First-principles data

Crystal & Space group & Functional & Result \\
\hline
Zr2Fe3Si & P63/mmc & DFT-r2SCAN & Zr-4d N(EF) per eV per Zr atom 0.48; Fe-3d N(EF) per eV per Fe atom 0.37; Si-3p N(EF) per eV per Si atom 0.18 \\
Hf₃NiPd₃As₄ & Pm, no. 6 & DFT-r2SCAN & Hf-5d N(EF) per eV per Hf atom 0.12; Ni-3d N(EF) per eV per Ni atom 0.097; Pd-4d N(EF) per eV per Pd atom 0.052; As-4s N(EF) per eV per As atom 0.003; As-4p N(EF) per eV per As atom 0.052 \\
YbPd₂Si₂ & I4/mmm, no. 139 & DFT-r2SCAN & Yb-5d N(EF) per eV per Yb atom 0.48; Yb-4f N(EF) per eV per Yb atom 2.69; Pd-4d N(EF) per eV per Pd atom 0.34; Si-3p N(EF) per eV per Si atom 0.38 \\
Fe₄Rh₅ & I4/mmm, no. 139 & DFT-r2SCAN & Fe-3d N(EF) per eV per Fe atom 0.33; Rh-4d N(EF) per eV per Rh atom 1.03 \\
Ba₃Sr₃Ag₂Au & P6̄2m, no. 189 & DFT-r2SCAN & Ba-5d N(EF) per eV per Ba atom 1.07; Sr-4d N(EF) per eV per Sr atom 0.83; Ag-4d N(EF) per eV per Ag atom 0.033; Au-5d N(EF) per eV per Au atom 0.052 \\
La₃Rh₄Bi₂Sb₂ & P3̄m1, no. 164 & DFT-r2SCAN & Sb-5p N(EF) per eV per Sb atom 0.32 \\
La₃Ru₂Si₄ & C2/m, no. 12 & DFT-r2SCAN & La-5d N(EF) per eV per La atom 0.68; La-4f N(EF) per eV per La atom 0.091; Ru-4d N(EF) per eV per Ru atom 0.69; Si-3p N(EF) per eV per Si atom 0.29 \\
AgAu5Si & P4/mmm & DFT-r2SCAN & Ag-4d N(EF) per eV per Ag atom 0.056; Au-5d N(EF) per eV per Au atom 0.097; Si-3p N(EF) per eV per Si atom 0.44 \\
Ac₃InGa₅O₁₄ & P321, no. 150 & DFT-r2SCAN & In-5s N(EF) per eV per In atom 0.00; In-5p N(EF) per eV per In atom 0.014; Ga-4s N(EF) per eV per Ga atom 0.001; Ga-4p N(EF) per eV per Ga atom 0.007; Ac-6d N(EF) per eV per Ac atom 0.035; Ac-5f N(EF) per eV per Ac atom 0.034 \\
MnFe₅ & Amm2, no. 38 & DFT-r2SCAN & Mn-3d N(EF) per eV per Mn atom 0.47; Fe-3d N(EF) per eV per Fe atom 0.62 \\
Ca₃Pt₃CuAs₄ & Pmmm, no. 47 & DFT-r2SCAN & Ca-3d N(EF) per eV per Ca atom 0.16; Pt-5d N(EF) per eV per Pt atom 0.19; Cu-3d N(EF) per eV per Cu atom 0.099; As-4s N(EF) per eV per As atom 0.018; As-4p N(EF) per eV per As atom 0.26 \\
LiAcPt2Ge2 & P-3m1 & DFT-r2SCAN & Ac-6d N(EF) per eV per Ac atom 0.75; Ac-5f N(EF) per eV per Ac atom 0.11; Pt-5d N(EF) per eV per Pt atom 0.35; Ge-4s N(EF) per eV per Ge atom 0.035; Ge-4p N(EF) per eV per Ge atom 0.68 \\